First-principles data

[RPBE harmonic vibrations] −2% strained Pt₃Sn/Re/Pt(111) surface at 150 °C: C-O stretch of atop CO = 2052 cm⁻¹
[RPBE harmonic vibrations] Ir₃Sn/Ir(111) system at a strain of +1.2% and a temperature of 150 °C: C-O stretch of atop CO = 2025 cm⁻¹